r2SCAN run on paratellurite (tellurium(IV) oxide), Ir_Te finished: distance from the Ir atom to its nearest neighbour, O (charge +2) = 1.81 Å, displacement of the Ir atom from the lattice site (charge +2) = 0.34 Å, distance from the Ir atom to its nearest neighbour, O (charge +1) = 1.85 Å, displacement of the Ir atom from the lattice site (charge +1) = 0.32 Å, distance from the Ir atom to its nearest neighbour, O (charge 0) = 1.87 Å, displacement of the Ir atom from the lattice site (charge 0) = 0.24 Å
r2SCAN run on ordered PbZr0.5Ti0.5O3 (space group No. 160), Ir_Ti finished: distance from the Ir atom to its nearest neighbour, O (charge +5) = 1.88 Å, displacement of the Ir atom from the lattice site (charge +5) = 0.15 Å, distance from the Ir atom to its nearest neighbour, O (charge +3) = 1.89 Å, displacement of the Ir atom from the lattice site (charge +3) = 0.10 Å, distance from the Ir atom to its nearest neighbour, O (charge +2) = 1.91 Å, displacement of the Ir atom from the lattice site (charge +2) = 0.06 Å
DD-RSH-CAM run on MgAl2O4 spinel (space group Fd-3m), Ir on Al's site (remark: this charge state isn't settled) finished: distance from the Ir atom to its nearest neighbour, O (charge -2) = 2.08 Å, displacement of the Ir atom from the lattice site (charge -2) = 0.03 Å
DD-RSH-CAM run on HfSiO4 (space group I41/amd), Ir on Si's site finished: distance from the Ir atom to its nearest neighbour, O (charge -1) = 1.88 Å, displacement of the Ir atom from the lattice site (charge -1) = 0.06 Å, distance from the Ir atom to its nearest neighbour, O (charge -2) = 1.93 Å, displacement of the Ir atom from the lattice site (charge -2) = 0.55 Å, distance from the Ir atom to its nearest neighbour, O (charge -4) = 1.97 Å, displacement of the Ir atom from the lattice site (charge -4) = 0.85 Å